Calculated properties

We ran r²SCAN on orthorhombic Ba$_3$LaO$_4$ in Pmn2$_1$ (remark: has imaginary modes; without LO-TO splitting) and found that its maximum zone-center phonon frequency (no LO-TO splitting) is 441 cm^-1.
We ran r²SCAN on hexagonal YAl$_3$C$_3$ in P6$_3$/mmc (remark: without LO-TO splitting) and found that its maximum zone-center phonon frequency (no LO-TO splitting) is 854 cm^-1.
When monoclinic ZrSnSi$_2$O$_7$ in C2 is calculated with r²SCAN (remark: without LO-TO splitting), the maximum zone-center phonon frequency (no LO-TO splitting) is 1027 cm^-1.
When orthorhombic bismuth cobaltate in Pnma is calculated with r2SCAN+U (remark: has imaginary modes; without LO-TO splitting), the maximum zone-center phonon frequency (no LO-TO splitting) is 601 cm^-1.
When monoclinic ZnInGaTe$_2$Se$_2$ in C2 is calculated with r2SCAN+rVV10 (remark: without LO-TO splitting), the maximum zone-center phonon frequency (no LO-TO splitting) is 237 cm^-1.
When trigonal BiPdTeO$_6$ in P$\bar{3}$1c is calculated with r²SCAN (remark: has imaginary modes; without LO-TO splitting), the maximum zone-center phonon frequency (no LO-TO splitting) is 666 cm^-1.
We ran r²SCAN on orthorhombic Li$_3$AlSiO$_5$ in Pna2$_1$ (remark: without LO-TO splitting) and found that its maximum zone-center phonon frequency (no LO-TO splitting) is 1059 cm^-1.
We ran r2SCAN+rVV10 on tetragonal CuGa$_4$AlTe$_8$ in P$\bar{4}$2m (remark: without LO-TO splitting) and found that its maximum zone-center phonon frequency (no LO-TO splitting) is 319 cm^-1.